With r2SCAN+rVV10, we obtain for monoclinic Ge1 O7 V2 (P21/c) a volume of 9.8 Å³ per atom. Calculations on monoclinic O5 Ti1 Y2 (C2/m) with DFT (r2SCAN) yield a density of 4.87 g/cm³ and a cohesive energy of 7.12 eV/atom. With BEEF-vdW against the same mixture relaxed again, we obtain for orthorhombic Be7 Co2 Ga3 Pt8 (Pmmm) (compare: mixture) an energy in BEEF-vdW above the mixture of its competing phases of 40 meV per atom. With DFT (r2SCAN), we obtain for MnSn2 (I4/mcm) a density of 7.68 g/cm³, an energy above competing phases of 49 meV/atom, a cohesive energy of 3.23 eV/atom and a states at Fermi level of 0.36 per eV per atom. Calculations on MgZr2CN2 (R3m) with DFT (r2SCAN) yield a volume of 12.9 Å³ per atom. Calculations on trigonal Ga1 K1 O4 Si1 (P31c) with DFT (r2SCAN) yield a density of 3.23 g/cm³, an energy above competing phases of -38 meV/atom and a cohesive energy of 5.37 eV/atom. Calculations on monoclinic Cu2 O3 Zn2 (C2) with DFT (r2SCAN) yield a net magnetic moment of 0.00 μB per atom. Calculations on cubic Ba3 O12 Re2 Sr1 Zr2 (Pn-3m) with DFT (r2SCAN) yield a net magnetic moment of 0.00 μB per atom. Calculations on K5NaHg3PbSn2 (Amm2) with r2SCAN+rVV10 yield a density of 4.95 g/cm³, an energy above competing phases of 27 meV/atom, a cohesive energy of 1.78 eV/atom and a states at Fermi level of 0.03 per eV per atom. With DFT (r2SCAN), we obtain for rhombohedral N4 Ti1 W1 Zn2 (R3m) a formation energy of -0.70 eV per atom. Calculations on triclinic Cu1 Mg4 O10 V2 (P1) with hybrid DFT (HSE06) yield a density of 3.79 g/cm³ and an energy above competing phases of 67 meV/atom. With DFT (r2SCAN), we obtain for monoclinic Co7 Ge1 (C2/m) a bulk modulus of 187 GPa. Calculations on tetragonal Al2 Co3 Zn1 (P4/mmm) with DFT (PBEsol) yield a net magnetic moment of 0.00 μB per atom. With DFT (r2SCAN), we obtain for tetragonal TiO2 (titanium dioxide) (P42/n) a bulk modulus of 43 GPa. In the lab, TiO2 (tetragonal) shows a bulk modulus of 206 GPa (polycrystal, 293 K, isotropic average from single-crystal data). Calculations on the (10-13) face of hexagonal As2Te3 (arsenic telluride) (P63) with r2SCAN+D4 (remark: may be polar) yield a surface energy of 0.31 J/m². With r2SCAN+U+rVV10, we obtain for orthorhombic Cr1 O6 Sn2 (Pca21) a formation energy of -1.98 eV per atom. Calculations on tetragonal La1 O6 Sc2 Y1 (P42mc) with DFT (r2SCAN) yield a formation energy of -3.82 eV per atom. Calculations on tetragonal Fe9 Ni2 Pt5 (P4/mmm) with DFT (r2SCAN) yield a largest atomic moment of 3.17 μB, a magnetisation of 1.71 T, a size of the spin polarisation at Fermi level of 57 % and a lead of parallel spins over the best other order of 48 meV per magnetic atom. Calculations on triclinic Zn3(PO4)2 (zinc phosphate) (P-1) with DFT (r2SCAN) yield a net magnetic moment of 0.00 μB per atom. With DFT (r2SCAN), we obtain for Ga2O3 (Im-3m) a formation energy of -1.88 eV per atom. Experimentally, Ga2O3 (monoclinic, C2/m) has a formation enthalpy of -1089.1 kJ/mol (298 K). Calculations on orthorhombic Fe2 Mo2 O9 (Cmc21) with r2SCAN+U yield a net magnetic moment of 0.00 μB per atom. Calculations on tetragonal MnO (manganese(II) oxide) (P42/mnm) with r2SCAN+U yield a shear modulus of 20 GPa and a Young's modulus of 57 GPa. Experiment gives MnO (Fm-3m) a Young's modulus of 176 GPa (polycrystal, 298 K). Experiment gives MnO (cubic, Fm-3m) a shear modulus of 66 GPa (polycrystal, 293 K). Calculations on orthorhombic Ag1 Na1 Pd1 Se2 (Cmc21) with r2SCAN+rVV10 yield a density of 6.43 g/cm³, an energy above competing phases of 25 meV/atom and a cohesive energy of 3.40 eV/atom. Calculations on cubic Ag2 Mg1 W1 (Fm-3m) with DFT (r2SCAN) yield a density of 10.13 g/cm³, an energy above competing phases of 842 meV/atom, a cohesive energy of 3.13 eV/atom and a states at Fermi level of 0.71 per eV per atom.